First-principles data

C26H24N2NiO2S4 (P-1) by r2SCAN+rVV10 => H–C nearest-neighbor distance 1.08 Å, N–C nearest-neighbor distance 1.32 Å, smallest carbon–carbon separation d_min 1.36 Å, C–O nearest-neighbor distance 1.36 Å, C–S nearest-neighbor distance 1.72 Å, Ni–S nearest-neighbor distance 2.18 Å
Y6MgIn (P4/mmm) by DFT-r2SCAN => Y–In nearest-neighbor distance 3.46 Å, smallest yttrium–yttrium separation d_min 3.46 Å, Y–Mg nearest-neighbor distance 3.47 Å
GaPO4·H2O (C2/c) by DFT-r2SCAN => H–O nearest-neighbor distance 1.01 Å, P–O nearest-neighbor distance 1.52 Å, Ga–O nearest-neighbor distance 1.89 Å
CuFeCrTe4 (P4122) by DFT-r2SCAN => Cu–Te nearest-neighbor distance 2.55 Å, Fe–Te nearest-neighbor distance 2.67 Å, Cr–Te nearest-neighbor distance 2.72 Å